Compound	Case	Theory	Remark	Result
GeF4 adsorbed on α-cristobalite SiO2(101) with 4.9 single silanols per nm²	coverage 0.61 per nm², intact	r2SCAN+rVV10	at best metastable, as a reacted form is lower in r2SCAN+rVV10	net Bader charge of the adsorbate -0.09 e; shift in the local vacuum level above the surface upon adsorption 0.47 eV
BN(C(CH3)(NCH3))(CH3) on Ru(10-11)	-	rev-vdW-DF2	-	net Bader charge of the adsorbate -0.07 e; work function change upon adsorption at one adsorbate per 0.93 nm² -1.62 eV; ω_max of the adsorbate (harmonic) 3061 cm^-1
Mo(CH2CHCHCH2)2(CH2CHCCH2)(ads) on Mo(110)	-	rev-vdW-DF2	-	net Bader charge of the adsorbate -3.42 e; work function change upon adsorption at one adsorbate per 1.75 nm² -0.99 eV; ω_max of the adsorbate (harmonic) 3040 cm^-1
Al(C2H5)(acac) on NiAl(110) terminated by both Al and Ni	acac: acetylacetonate	rev-vdW-DF2	-	net Bader charge of the adsorbate 0.52 e; work function change upon adsorption at one adsorbate per 1.64 nm² -0.59 eV; ω_max of the adsorbate (harmonic) 3117 cm^-1
AlMe2Cl adsorbed on Ir(111), with a quarter layer of O in fcc hollows (2×2)	coverage 0.98 × 10¹⁴ cm⁻², molecular state	r2SCAN+rVV10	at best metastable, as a reacted form is lower in r2SCAN+rVV10	net Bader charge of the adsorbate 0.29 e; adsorbate-induced work-function shift, Δφ -0.11 eV
EtSH adsorbed on fluorinated monoclinic HfO2(-111), with 18.3 F per nm²	coverage 0.76 × 10¹⁴ cm⁻², molecular state	r2SCAN+rVV10	the surface is metastable, as it has a lower form; a bond of the surface opens	net Bader charge of the adsorbate 0.16 e; shift in the local vacuum level above the surface upon adsorption -0.60 eV
TaF5 adsorbed at the bare (100) facet of TiN	coverage 0.86 × 10¹⁴ cm⁻², molecular state	r2SCAN+rVV10	-	net Bader charge of the adsorbate -0.67 e; adsorbate-induced work-function shift, Δφ 1.29 eV
SiN(CH3)2 adsorbed on Ni-terminated δ-Ni2Si(100) (axes b < a < c)	-	rev-vdW-DF2	-	net Bader charge of the adsorbate 0.49 e; work function change upon adsorption at one adsorbate per 1.05 nm² -0.55 eV; ω_max of the adsorbate (harmonic) 3011 cm^-1
SiH2(NEt2)2 adsorbed on Si(110), with one H on each top Si atom	coverage 0.60 × 10¹⁴ cm⁻², molecular state	r2SCAN+rVV10	-	net Bader charge of the adsorbate -0.01 e; shift in the local vacuum level above the surface upon adsorption -0.16 eV
SiMe2(NMe2)2 adsorbed on bare rutile SnO2(110)	coverage 0.78 per nm², intact	r2SCAN+rVV10	at best metastable, as a reacted form is lower in r2SCAN+rVV10	net Bader charge of the adsorbate 0.30 e; shift in the local vacuum level above the surface upon adsorption -1.75 eV
AlCl2 on Al/Rh-terminated RhAl(110)	-	rev-vdW-DF2	-	net Bader charge of the adsorbate 0.35 e; work function change upon adsorption at one adsorbate per 1.01 nm² 0.54 eV; ω_max of the adsorbate (harmonic) 518 cm^-1
EtSH adsorbed on amorphous Al2O3 with 7.2 OH per nm²	coverage 0.90 × 10¹⁴ cm⁻², molecular state	r2SCAN+rVV10	one small patch, and a learned potential made the glass; the surface is metastable, as it has a lower form	net Bader charge of the adsorbate 0.02 e; shift in the local vacuum level above the surface upon adsorption -0.57 eV
Ti(OMe)4 adsorbed on bare CoSi2(111), ending in a Si-Co-Si trilayer	coverage 0.91 per nm², intact	r2SCAN+rVV10	-	net Bader charge of the adsorbate -0.86 e; adsorbate-induced work-function shift, Δφ -2.16 eV
CHCCH(ads) on Rh(211)	-	rev-vdW-DF2	-	net Bader charge of the adsorbate -0.51 e; work function change upon adsorption at one adsorbate per 1.07 nm² -0.31 eV; ω_max of the adsorbate (harmonic) 2995 cm^-1
H2 adsorbed on bare C54-TiSi2(001)	coverage 0.64 per nm², intact	r2SCAN+rVV10	the thin slab distorts; the surface is metastable, as it has a lower form	net Bader charge of the adsorbate -0.09 e; adsorbate-induced work-function shift, Δφ -0.07 eV
Zn(iPr)2 adsorbed on bare Cu(111)	coverage 0.67 per nm², intact	r2SCAN+rVV10	at best metastable, as a reacted form is lower in r2SCAN+rVV10	net Bader charge of the adsorbate -0.02 e; adsorbate-induced work-function shift, Δφ -0.45 eV
SiH3(NMe2) adsorbed on fluorinated β-Ga2O3(010), with 2.9 terminal F and 8.7 bridging F per nm²	coverage 0.73 × 10¹⁴ cm⁻², molecular state	r2SCAN+rVV10	the surface is metastable, as it has a lower form	net Bader charge of the adsorbate 0.45 e; shift in the local vacuum level above the surface upon adsorption -0.81 eV
CH3C(CH)OH adsorbed on the Si-terminated NiSi2(111) surface	-	rev-vdW-DF2	-	net Bader charge of the adsorbate -0.68 e; work function change upon adsorption at one adsorbate per 1.15 nm² -0.24 eV; ω_max of the adsorbate (harmonic) 3327 cm^-1
OH–NiSi(010) adsorption system (nickel/silicon surface termination, Miller indices in the b < a < c setting)	-	rev-vdW-DF2	-	net Bader charge of the adsorbate -0.83 e; work function change upon adsorption at one adsorbate per 1.16 nm² 0.08 eV; ω_max of the adsorbate (harmonic) 3613 cm^-1
CH3C(CH3)NCCHN on Co/Si-terminated CoSi(100)	-	rev-vdW-DF2	-	net Bader charge of the adsorbate -2.02 e; work function change upon adsorption at one adsorbate per 1.17 nm² -0.54 eV; ω_max of the adsorbate (harmonic) 3030 cm^-1
dicobalt hexacarbonyl tert-butylacetylene adsorbed on β-Si3N4(0001) with 6.0 NH2 and 6.0 NH per nm²	coverage 0.67 × 10¹⁴ cm⁻², molecular state	r2SCAN+rVV10	-	net Bader charge of the adsorbate -0.04 e; shift in the local vacuum level above the surface upon adsorption 0.30 eV
CH3N(CH)CH3 adsorbed on the Al-terminated Al3Ti(110) surface	-	rev-vdW-DF2	-	net Bader charge of the adsorbate -1.46 e; work function change upon adsorption at one adsorbate per 1.4 nm² -0.51 eV; ω_max of the adsorbate (harmonic) 3014 cm^-1
CH2CHCH(ads) on Pt(111)	-	rev-vdW-DF2	-	net Bader charge of the adsorbate 0.00 e; work function change upon adsorption at one adsorbate per 1.29 nm² -0.60 eV; ω_max of the adsorbate (harmonic) 3036 cm^-1
CH/PtSi(011), Si-terminated, axes b < a < c	-	rev-vdW-DF2	the surface itself rearranges	net Bader charge of the adsorbate -1.39 e; work function change upon adsorption at one adsorbate per 1.58 nm² -0.12 eV; ω_max of the adsorbate (harmonic) 3041 cm^-1